First-principles data

| formula | space group | system | experiment | method | remark | result |
|---|---|---|---|---|---|---|
| Na$_3$VSb$_2$Cl$_2$ | Fmm2 | - | - | PET-OMat-S (machine-learned potential) | without LO-TO splitting | highest phonon wavenumber at q = 0 (without LO–TO splitting) 321 1/cm |
| ZnSe | F-43m | on the lattice of ZnS | unstrained ZnSe (wurtzite, P63mc): band gap = 2.79 eV (0 K) | GW (G0W0 from PBE) | - | theoretical min. direct gap 2.848 eV |